{"compound": "As3≡Ga• dangling bond near the Al2O3/In0.5Ga0.5As(110) interface", "system": "1.2 Å into the In0.5Ga0.5As from interface 1, the upper (110) face of In0.5Ga0.5As against Al2O3, total charge 0, reaction: Ga• + H2 → Ga-H + H", "method": "HISS", "remark": "one path at one site in one model; the released atom ends up bonded, not free; not checked against measurements", "forward barrier [eV]": 0.85}